{"compound": "Au1 Cu1 La2 Se4", "space_group": "Pma2", "system": "(001) in-plane biaxial strain of -3.6%", "method": "GGA-PBEsol", "longest distance from Se to its first shell of neighbours [Å]": 2.964, "strain normal to the (001) plane [%]": 4.525}
{"compound": "Mn3 Te4 Zn1", "space_group": "P-3m1", "method": "GGA-PBE", "formation energy [eV per atom]": -0.1}
{"compound": "Co2 Ni2 Pt1", "space_group": "R-3m", "system": "(0001) in-plane biaxial strain of +0.8%", "method": "GGA-PBEsol", "net magnetic moment [μB per atom]": 1.0}
{"compound": "As1 Cl1 Mg2", "space_group": "P3m1", "method": "r2SCAN+D3(BJ)", "remark": "without LO-TO splitting", "highest zone-center phonon frequency [cm⁻¹]": 353}
{"compound": "B1 Ga1 P2", "space_group": "R3m", "method": "GGA-PBE", "elastic constant C13 [GPa]": 43.65, "elastic constant C33 [GPa]": 266.3, "elastic constant C44 [GPa]": 72.40, "Poisson's ratio (Hill average)": 0.197, "Vickers hardness (empirical estimate) [GPa]": 11.79, "longitudinal speed of sound in a polycrystal [km/s]": 7.503}
{"compound": "tantalum mononitride", "space_group": "P6_3mc", "method": "optB88-vdW", "remark": "doubtful", "mean Fermi velocity [10⁵ m/s]": 2.802}
{"compound": "Hf1 O6 Sn1 Sr2", "space_group": "C2/m", "system": "at 12 GPa", "method": "GGA-PBEsol", "volume [Å³ per atom]": 13}
{"compound": "Mo1 Se2 Te2 W1", "space_group": "P-6m2", "system": "(0001) in-plane biaxial strain of +2.4%", "method": "LDA (VWN)", "calculated band gap [eV]": 0.5}
{"compound": "cupric sulfide", "space_group": "P4_2/mmc", "system": "-3% [110] uniaxial strain", "method": "PW91", "density of states within about 0.2 eV of the Fermi level [states/eV per atom]": 0.390, "mean Fermi velocity [10⁵ m/s]": 6.223}
{"compound": "Hf1 N3 Ti1 V1", "space_group": "C2/m", "method": "RPBE", "density of states within about 0.4 eV of the Fermi level [states/eV per atom]": 0.481, "spin polarisation near the Fermi level [%]": 14.88, "largest spin moment on one atom [μB]": 1.185}
{"compound": "BST 50/50", "space_group": "I4mm", "method": "GGA-PBE", "volume [Å³ per atom]": 13}
{"compound": "C1 Nb1 Si1 V1", "space_group": "R3m", "method": "MACE-MPA-0 (machine-learned potential)", "lowest optical phonon at the zone centre (negative if imaginary) [cm⁻¹]": 133.6}